## Ga<sub>2</sub>O<sub>3</sub> (amorphous), Ga atom (neighbours O at 1.85, 1.87, 1.89 and 2.06 Å; nearest metal Ga at 2.61 Å; 5.06 Å from the defect) at an O vacancy holding one H (charge 0; as H on metal; the missing O was bonded to 3 Ga; nearest metals Ga at 1.5 Å, Ga at 2.0 Å, Ga at 3.0 Å, Ga at 3.2 Å and Ga at 3.3 Å)
HSE06 on r2SCAN geometries results
remark: not checked against measurements; a learned potential made the glass; this method's Ga and In couplings were 30 to 70% too small in two measured radicals; the isotropic part lacks core polarization; this form is never the stable one in HSE06
Ga-69 isotropic HFCC: 1076 MHz
smallest-magnitude principal value of the ⁶⁹Ga hyperfine tensor: 1035 MHz
intermediate-magnitude principal component of the gallium-69 hyperfine interaction: 1039 MHz
largest-magnitude principal value of the ⁶⁹Ga hyperfine tensor: 1154 MHz